DFT results

According to PBEsol, Y2SiC2N6 (No. 12) (remark: doubtful: the cell and its end members may not have kept one structure) has an energy of mixing ΔE_mix (reference states: Y2C3N6 and Y2Si3N6, both in space group C2/m) of 262.9 meV atom⁻¹.